{"formula": "Au3AgIn3Sb2", "sg": "C222", "xc": "r2SCAN-L", "remark": "doubtful: it includes the strain energy of another functional's geometry", "energy relative to the ordered I-4m2 structure [meV atom⁻¹]": 2.185}
{"formula": "Ag1 Ca1 Pd1 Sn2", "sg": "#22", "case": "F222 ordered phase", "xc": "optB88-vdW", "remark": "doubtful: it includes the strain energy of another functional's geometry", "energy relative to the ordered I-4m2 structure [meV atom⁻¹]": -10.95}
{"formula": "Pb4 S1 Se2 Te1", "sg": "#67", "xc": "PBEsol", "energy relative to the ordered I-4m2 structure [meV atom⁻¹]": -5.156}
{"formula": "Ge2 La1 Pd1 Pt1", "sg": "#5", "xc": "PBEsol", "remark": "doubtful: the cells may differ in a second way, such as a distortion that only some of them made, so their differences needn't come from the stated change", "energy relative to the ordered I-4m2 structure [meV atom⁻¹]": 3.692}